r²SCAN run on Nb3V2Mo3 in Immm finished: states at the Fermi level = 0.78 per eV per atom
r²SCAN run on RhIrCu intermetallic in P6₃mc finished: states at the Fermi level = 0.83 per eV per atom
r²SCAN run on ScMgRh₂ intermetallic in Fm-3m finished: states at the Fermi level = 0.41 per eV per atom
r²SCAN run on Rh₃Ir₄ intermetallic in I4/mmm finished: states at the Fermi level = 0.93 per eV per atom
r²SCAN run on strontium ruthenium oxide (Sr₃RuO₆) in R-3 finished: states at the Fermi level = 0.57 per eV per atom
r²SCAN run on Sm₆Co₂Ga intermetallic in Immm finished: states at the Fermi level = 0.65 per eV per atom
r²SCAN run on Ti₃Co₂Ir intermetallic in P4/mmm finished: states at the Fermi level = 0.65 per eV per atom
r²SCAN run on YPd₁₂In₃ intermetallic in P4/mmm finished: states at the Fermi level = 0.66 per eV per atom
r²SCAN run on LaNi2In5 in Immm finished: states at the Fermi level = 0.35 per eV per atom
r2SCAN+rVV10 run on Ba₂Sc₂Si₂O in I4/mmm finished: states at the Fermi level = 0.014 per eV per atom
r²SCAN run on HfCoGa₂ intermetallic in I4mm finished: states at the Fermi level = 0.41 per eV per atom
r²SCAN run on CaRh₂In₃ intermetallic in Cmcm finished: states at the Fermi level = 0.49 per eV per atom